{"formula": "ordered Sn0.5Ge0.5Te", "sg": "R3m, rhombohedral", "case": "(11-20) face", "xc": "r2SCAN", "surface energy γ [J/m^2]": 0.3}